Calculated properties

Compound & experiment & Theory & Shear modulus (Hill average) [GPa] & Young's modulus (Hill average) [GPa] & Poisson's ratio (Hill average) \\
\hline
gray Se & shear modulus = 6.46 GPa (gray), Young's modulus = 23.4 GPa (trigonal, isotropic value calculated from elastic data), Poisson's ratio = 0.27 (trigonal, isotropic value calculated from elastic data) & MACE-MPA-0 (machine-learned potential) & 5.09 & 13.56 & 0.331 \\